DFT results

WC gives Hf<sub>2</sub>RuNi(110) surface (No. 123) (8.9 Å film) a work function φ of 3.8 eV. r²SCAN predicts that a sheet of WSTe (R3m) (3 layers) (remark: doubtful) has a work function φ of 5.9 eV. GGA-PBE predicts that HFeSe<sub>2</sub>(010) surface (No. 58) (5.9 Å film) has a work function φ of 4.8 eV. GGA-PBEsol predicts that the (10-10) surface of L11 CoPt (R-3m) (3.8 Å film) has a work function φ of 5.1 eV.